1. InBiS2 (P3m1): PET-OMAD-S (machine-learned potential) formation energy -0.1 eV per atom
2. AgCu3Au2Sn2 (Amm2): MACE-MPA-0 (machine-learned potential) volume 17 Å³ per atom